[HSEsol] orthorhombic AlPtCa in Pnma, (100) slab, 7.1 Å thick film: density of states within about 0.2 eV of the Fermi level = 0.575 states/eV per atom
[HSE06] rhombohedral Cu3Ag2Pt in R3m, (11-20) slab, 5.4 Å thick film (remark: doubtful): density of states within about 0.2 eV of the Fermi level = 0.239 states/eV per atom
[BEEF-vdW] Sc2RuZn2 in I4/mmm, (110) surface, 4.5 Å film (remark: doubtful): density of states within about 0.2 eV of the Fermi level = 0.739 states/eV per atom
[PBEsol] tetragonal Zn3PdRh2 in P4/mmm, (101) slab, 11.3 Å thick film: density of states within about 0.2 eV of the Fermi level = 0.562 states/eV per atom
[r2SCAN] orthorhombic Al3Cu2NiHf2Sc in Amm2, (010) slab, 22.3 Å thick film: density of states within about 0.2 eV of the Fermi level = 0.596 states/eV per atom
[PBEsol] Pd5Ag3 in Fmmm: density of states within about 0.2 eV of the Fermi level = 0.796 states/eV per atom
[LDA] rocksalt NpAs, (001) slab, 14.3 Å thick film: density of states within about 0.2 eV of the Fermi level = 4.286 states/eV per atom, spin polarisation near the Fermi level = 92.96 %, largest spin moment on one atom = 3.631 μB
[optPBE-vdW] tetragonal Ni6PdPt2 in P42/mnm, (100) slab, 11.5 Å thick film: density of states within about 0.2 eV of the Fermi level = 1.611 states/eV per atom, spin polarisation near the Fermi level = -68.32 %, largest spin moment on one atom = 0.805 μB
[vdW-DF3-opt2] monoclinic Zn3NiPt in C2/c, (010) slab, 13.6 Å thick film: density of states within about 0.2 eV of the Fermi level = 0.307 states/eV per atom
[r2SCAN] tetragonal ordered Hf0.8Ti0.2N in I4/m: density of states within about 0.2 eV of the Fermi level = 0.359 states/eV per atom
[PBEsol] ScPd5Ag2 in I4/mmm, (100) surface, 9.9 Å film: density of states within about 0.2 eV of the Fermi level = 0.549 states/eV per atom
[r2SCAN] monoclinic Al2Zn3Ag3 in C2/m, (010) slab, 4.6 Å thick film: density of states within about 0.2 eV of the Fermi level = 0.439 states/eV per atom
[r2SCAN] tetragonal CuNb2 in I4/mcm, (100) slab, 12.5 Å thick film: density of states within about 0.2 eV of the Fermi level = 1.000 states/eV per atom
[GAM] Al4AuPtBa2, (010) surface slab, ca. 8 Å thick, in the ordered crystal's own setting, outermost Al sites occupied by In: density of states within about 0.2 eV of the Fermi level = 0.727 states/eV per atom
[PBEsol] Ba2SrAu6 in P6/mmm: density of states within about 0.2 eV of the Fermi level = 0.330 states/eV per atom, shear modulus (Hill average) = 18.44 GPa, Young's modulus (Hill average) = 49.79 GPa, elastic constant C11 = 108.5 GPa, elastic constant C12 = 80.73 GPa, elastic constant C13 = 34.86 GPa
[vdW-DF2] YAlSi2 in P-3m1, (10-11) surface, 10.1 Å film: density of states within about 0.2 eV of the Fermi level = 0.478 states/eV per atom
[PBEsol] orthorhombic GaCeO3 in Pnma, (001) slab, 5.4 Å thick film: density of states within about 0.2 eV of the Fermi level = 1.472 states/eV per atom, spin polarisation near the Fermi level = 94.78 %, largest spin moment on one atom = 0.857 μB
[r2SCAN] monoclinic AlIn2F6 in C2/m, (010) slab, 7.2 Å thick film: density of states within about 0.2 eV of the Fermi level = 0.053 states/eV per atom
[r2SCAN+SOC] Au3CuIn in P21/c, (001) surface, 8.3 Å film (remark: doubtful): density of states within about 0.2 eV of the Fermi level = 0.354 states/eV per atom
[LDA] Sr5Si4 in C2/m, (010) surface, 4.8 Å film: density of states within about 0.2 eV of the Fermi level = 0.562 states/eV per atom
[vdW-DF-C09] trigonal ZrTaCSn in P-3m1: density of states within about 0.2 eV of the Fermi level = 0.394 states/eV per atom
[rev-vdW-DF2] YPt2Ga, (10-10) film, about 11 Å thick (on the ordered crystal's own axes), with Au for the outermost Pt: density of states within about 0.2 eV of the Fermi level = 0.561 states/eV per atom
[PBEsol] orthorhombic Al5Ti in Cmmm: density of states within about 0.2 eV of the Fermi level = 0.640 states/eV per atom
[HSE06] rhombohedral Sn2Mg2Ca2Ba in R-3m, (10-11) slab, 13.0 Å thick film: density of states within about 0.2 eV of the Fermi level = 0.393 states/eV per atom
[PBEsol] CoNi2, (001) film, about 10 Å thick, with Pt for the outermost Ni: density of states within about 0.2 eV of the Fermi level = 1.395 states/eV per atom, spin polarisation near the Fermi level = -70.98 %, largest spin moment on one atom = 1.859 μB
[r2SCAN] rhombohedral GaNi2La in R-3m: density of states within about 0.2 eV of the Fermi level = 0.688 states/eV per atom, mean Fermi velocity = 4.076 10⁵ m/s
[HSE06] tetragonal Zn3Pt2Rh in P4/mmm: density of states within about 0.2 eV of the Fermi level = 0.145 states/eV per atom
[HSEsol] Pd3Ta, (10-10) surface slab, film thickness ca. 14 Å, Miller–Bravais indices {10-10} in the hexagonal parent, Au substitution at the outermost Pd positions: density of states within about 0.2 eV of the Fermi level = 0.444 states/eV per atom
[optPBE-vdW] monoclinic Al3GaW3Ge2 in C2: density of states within about 0.2 eV of the Fermi level = 0.313 states/eV per atom
[BEEF-vdW] orthorhombic CoSe2, (010) slab, 14.3 Å thick film: density of states within about 0.2 eV of the Fermi level = 0.549 states/eV per atom
[r2SCAN+SOC] tetragonal ZnSr2Ba2 in I4/mmm: density of states within about 0.2 eV of the Fermi level = 1.161 states/eV per atom
[r2SCAN+SOC] VRh8 in I4/mmm, (100) surface, 8.0 Å film: density of states within about 0.2 eV of the Fermi level = 1.139 states/eV per atom